First-principles data

Formula  Space group  System  measured  Method  Remark  Surface energy [J/m²]
(0001)-oriented Zr3N2 surface  R-3c  5.2 Å thick film  -  r2SCAN  -  2.5
Tl4SSe  C2/m  (010) surface, 8.7 Å film  -  PET-OMat-S (machine-learned potential)  -  0.2
(010)-oriented LiCdInSe3 surface  Cm  4.2 Å thick film  -  HSE06  -  0.3
(001)-oriented ScIrGa2 surface  P2_1/m  14.4 Å thick film  -  PET-OMAD-S (machine-learned potential)  -  1.1
(100)-oriented SrAuZnSi2 surface  I-4m2  4.3 Å thick film  -  N12  doubtful: it includes the strain energy of another functional's geometry  1.0
(110)-oriented LaRhP surface  I4_1md  4.3 Å thick film  -  HSEsol+SOC  doubtful: it includes the strain energy of another functional's geometry  1.3
(100)-oriented anti-B-sesquioxide-type magnesium nitride surface  -  15.3 Å thick film  -  r2SCAN  -  1.6
lisiguangite (CuPtBiS3)  -  (001) face, 6.2 Å thick film  -  r2SCAN  -  0.4
(10-10)-oriented zinc telluride surface  P6_3mc  11.1 Å thick film  ZnTe (F-43m): surface energy 0.56 J/m² ((110) face, fracture energy, fracture experiments)  LDA  doubtful: it includes the strain energy of another functional's geometry  0.5
(100)-oriented MgCd2Hg2Se5 surface  I-4m2  4.3 Å thick film  -  WC  -  0.3
(10-11)-oriented Nb4Rh surface  R-3m  11.4 Å thick film  -  LDA  doubtful: it includes the strain energy of another functional's geometry  2.9
(001)-oriented Nb5Ru6Pd surface  Immm  6.4 Å thick film  -  r2SCAN  -  2.7
Zr2TaGe2  P4/mbm  (100) surface, 10.4 Å film  -  WC  doubtful: it includes the strain energy of another functional's geometry  2.5
(100)-oriented BaAgSF surface  P4/nmm  16.8 Å thick film  -  PET-OMat-S (machine-learned potential)  -  0.5
In6HgTe4  P-1  (110) surface, 12.1 Å film  -  PBEsol  -  0.3
(11-20)-oriented Cd2HgZn2Se5 surface  R3m  8.3 Å thick film  -  MACE-MPA-0 (machine-learned potential)  -  0.2
(100)-oriented Sc4Ru3Fe surface  I4/mmm  4.5 Å thick film  -  HSE06  doubtful: it includes the strain energy of another functional's geometry  1.9
(110)-oriented beta-lead(IV) oxide surface  -  7.1 Å thick film  -  PBEsol  -  0.7
NaAlPo2  I4/mcm  (101) surface, 5.3 Å film  -  HSE06  doubtful: it includes the strain energy of another functional's geometry  0.1
Zr2Si  P-62m  (10-10) surface, 6.3 Å film  -  AM05  doubtful: it includes the strain energy of another functional's geometry  2.3
(11-20)-oriented TaSi2C3 surface  P3m1  8.5 Å thick film  -  PBEsol  -  1.3
(001)-oriented Ta4NbC4 surface  I4/m  6.7 Å thick film  -  HISS+SOC  doubtful: it includes the strain energy of another functional's geometry  2.0
(100)-oriented Ti2NbZn surface  I4/mmm  5.9 Å thick film  -  r2SCAN  -  2.0
ceria (cerium(IV) oxide)  -  (110) face, 9.5 Å thick film  CeO2 (Fm-3m): mean surface energy 1.16 J/m² (surface enthalpy, anhydrous surface, averaged over facets, calorimetry on nanoparticles)  HSE06  -  1.2